DFT results

According to r2SCAN, a suspended (0001)-oriented film, 1.85 nm in thickness, of WC in P-6m2 (13 atomic planes thick, tungsten outermost on each side) has a relaxed d_1,2 (top layer = 1) of 1.356 Å, a relaxed d_2,3 (top layer = 1) of 1.446 Å and a relaxed d_3,4 (top layer = 1) of 1.410 Å.
According to r2SCAN, a suspended (100)-oriented film, 1.37 nm in thickness, of ZrN in Fm-3m (number of atomic layers N = 6) has a relaxed d_1,2 (top layer = 1) of 2.259 Å, a relaxed d_2,3 (top layer = 1) of 2.299 Å and a relaxed d_3,4 (top layer = 1) of 2.282 Å.
According to r2SCAN, a free-standing 0.68 nm thick (110) film of MoSi2 in I4/mmm (3 atomic layers, with 5.6 O atoms/nm² adsorbed in an ordered layer on the top face) has a relaxed d_1,2 (top layer = 1) of 2.228 Å and a relaxed d_2,3 (top layer = 1) of 2.222 Å.
According to r2SCAN, a suspended (0001)-oriented film, 1.07 nm in thickness, of Ru in P63/mmc (5 layers of atoms, upper face decorated with ordered fluorine adatoms at an areal density of 7.9 nm⁻²) has a relaxed d_1,2 (top layer = 1) of 2.038 Å, a relaxed d_2,3 (top layer = 1) of 2.165 Å and a relaxed d_3,4 (top layer = 1) of 2.151 Å.
At the r2SCAN level, a suspended (100)-oriented film, 1.1 nm in thickness, of CoSi in P213 (20 atomic planes, top and bottom both Co/Si-terminated, each 0.87 Å from the next Co/Si layer inward as cut, ordered overlayer of 5.2 H adatoms per nm² on the upper surface) (remark: magnetic here, unlike the bulk, perhaps spuriously) shows a relaxed d_1,2 (top layer = 1) of 0.045 Å, a relaxed d_2,3 (top layer = 1) of 0.705 Å and a relaxed d_3,4 (top layer = 1) of 0.193 Å.
At the r2SCAN level, a suspended (110)-oriented film, 1.21 nm in thickness, of NiAl in Pm-3m (6 layers of atoms, upper face decorated with ordered oxygen adatoms at an areal density of 8.6 nm⁻²) shows a relaxed d_1,2 (top layer = 1) of 2.086 Å, a relaxed d_2,3 (top layer = 1) of 2.021 Å and a relaxed d_3,4 (top layer = 1) of 2.036 Å.
At the r2SCAN level, a suspended (100)-oriented film, 0.52 nm in thickness, of NbAs in I41md (number of atomic layers N = 3) (remark: magnetic here, unlike the bulk, perhaps spuriously) shows a relaxed d_1,2 (top layer = 1) of 1.712 Å and a relaxed d_2,3 (top layer = 1) of 1.712 Å.
According to r2SCAN, a free-standing 1.55 nm thick (111) film of NiSi2 in Fm-3m (15 atomic layers, both faces Si-terminated and cut 0.78 Å above the next Ni layer) has a relaxed d_1,2 (top layer = 1) of 0.709 Å, a relaxed d_2,3 (top layer = 1) of 0.696 Å and a relaxed d_3,4 (top layer = 1) of 1.589 Å.
At the r2SCAN level, a free-standing 1.94 nm thick (100) film of RhAl in Pm-3m (13 atomic layers, both faces Al-terminated) (remark: magnetic here, unlike the bulk, perhaps spuriously) shows a relaxed d_1,2 (top layer = 1) of 1.421 Å, a relaxed d_2,3 (top layer = 1) of 1.543 Å and a relaxed d_3,4 (top layer = 1) of 1.497 Å.
At the r2SCAN level, a suspended (001)-oriented film, 1.07 nm in thickness, of TiSi2 in Fddd (a < b < c setting, 5 atomic planes) (remark: magnetic here, unlike the bulk, perhaps spuriously) shows a relaxed d_1,2 (top layer = 1) of 2.116 Å, a relaxed d_2,3 (top layer = 1) of 2.137 Å and a relaxed d_3,4 (top layer = 1) of 2.137 Å.
According to r2SCAN, a free-standing 1.78 nm thick (11-20) film of MoP in P-6m2 (11 atomic layers) (remark: magnetic here, unlike the bulk, perhaps spuriously) has a relaxed d_1,2 (top layer = 1) of 1.573 Å, a relaxed d_2,3 (top layer = 1) of 1.610 Å and a relaxed d_3,4 (top layer = 1) of 1.619 Å.
At the r2SCAN level, a suspended (110)-oriented film, 1.09 nm in thickness, of Ir in Fm-3m (8 layers of atoms, upper face decorated with ordered fluorine adatoms at an areal density of 9.5 nm⁻²) (remark: magnetic here, unlike the bulk, perhaps spuriously) shows a relaxed d_1,2 (top layer = 1) of 1.227 Å, a relaxed d_2,3 (top layer = 1) of 1.400 Å and a relaxed d_3,4 (top layer = 1) of 1.411 Å.
At the r2SCAN level, a suspended (100)-oriented film, 1.04 nm in thickness, of RuAl in Pm-3m (7 atomic planes thick, aluminum outermost on each side) shows a relaxed d_1,2 (top layer = 1) of 1.226 Å, a relaxed d_2,3 (top layer = 1) of 1.565 Å and a relaxed d_3,4 (top layer = 1) of 1.475 Å.
At the PBEsol level, a suspended (100)-oriented film, 1.18 nm in thickness, of Pt in Fm-3m (number of atomic layers N = 6) shows a relaxed d_1,2 (top layer = 1) of 1.905 Å, a relaxed d_2,3 (top layer = 1) of 1.949 Å and a relaxed d_3,4 (top layer = 1) of 1.958 Å.
According to r2SCAN, a suspended (100)-oriented film, 0.49 nm in thickness, of PtAl in P213 (thickness 4 atomic layers, two mixed Al/Pt surfaces, each cut 0.92 Å above the underlying Al/Pt layer) has a relaxed d_1,2 (top layer = 1) of 0.643 Å, a relaxed d_2,3 (top layer = 1) of 1.761 Å and a relaxed d_3,4 (top layer = 1) of 0.643 Å.
At the r2SCAN level, a free-standing 2.9 nm thick (110) film of Mo in Im-3m (13 atomic layers, with 7.1 H atoms/nm² adsorbed in an ordered layer on the top face) shows a relaxed d_1,2 (top layer = 1) of 2.162 Å, a relaxed d_2,3 (top layer = 1) of 2.241 Å and a relaxed d_3,4 (top layer = 1) of 2.234 Å.
According to r2SCAN, a suspended (010)-oriented film, 1.84 nm in thickness, of NiSi in Pnma (11 layers of atoms, upper face decorated with ordered hydrogen adatoms at an areal density of 3.5 nm⁻²) has a relaxed d_1,2 (top layer = 1) of 1.528 Å, a relaxed d_2,3 (top layer = 1) of 1.656 Å and a relaxed d_3,4 (top layer = 1) of 1.667 Å.
At the r2SCAN level, a free-standing 1.71 nm thick (001) film of TaP in I41md (12 atomic layers, unlike faces with the top one Ta-terminated) (remark: magnetic here, unlike the bulk, perhaps spuriously) shows a relaxed d_1,2 (top layer = 1) of 0.765 Å, a relaxed d_2,3 (top layer = 1) of 1.933 Å and a relaxed d_3,4 (top layer = 1) of 0.957 Å.
According to r2SCAN, a suspended (010)-oriented film, 0.91 nm in thickness, of TiSi in Pnma (number of atomic layers N = 5) has a relaxed d_1,2 (top layer = 1) of 1.766 Å, a relaxed d_2,3 (top layer = 1) of 1.832 Å and a relaxed d_3,4 (top layer = 1) of 1.832 Å.
According to r2SCAN, a suspended (110)-oriented film, 0.68 nm in thickness, of WSi2 in I4/mmm (3 layers of atoms, upper face decorated with ordered chlorine adatoms at an areal density of 5.6 nm⁻²) (remark: magnetic here, unlike the bulk, perhaps spuriously) has a relaxed d_1,2 (top layer = 1) of 2.270 Å and a relaxed d_2,3 (top layer = 1) of 2.264 Å.
At the r2SCAN level, a suspended (110)-oriented film, 1.74 nm in thickness, of Ag in Fm-3m (number of atomic layers N = 12) shows a relaxed d_1,2 (top layer = 1) of 1.324 Å, a relaxed d_2,3 (top layer = 1) of 1.514 Å and a relaxed d_3,4 (top layer = 1) of 1.434 Å.
At the PBEsol level, a suspended (110)-oriented film, 1.2 nm in thickness, of CoAl in Pm-3m (6 layers of atoms, upper face decorated with ordered hydrogen adatoms at an areal density of 8.9 nm⁻²) shows a relaxed d_1,2 (top layer = 1) of 2.019 Å, a relaxed d_2,3 (top layer = 1) of 1.993 Å and a relaxed d_3,4 (top layer = 1) of 1.998 Å.
At the r2SCAN level, a suspended (110)-oriented film, 0.64 nm in thickness, of IrAl in Pm-3m (3 layers of atoms, upper face decorated with ordered oxygen adatoms at an areal density of 7.9 nm⁻²) shows a relaxed d_1,2 (top layer = 1) of 2.181 Å and a relaxed d_2,3 (top layer = 1) of 2.092 Å.
According to r2SCAN, a suspended (111)-oriented film, 0.71 nm in thickness, of Al3Sc in Pm-3m (number of atomic layers N = 3) has a relaxed d_1,2 (top layer = 1) of 2.420 Å and a relaxed d_2,3 (top layer = 1) of 2.420 Å.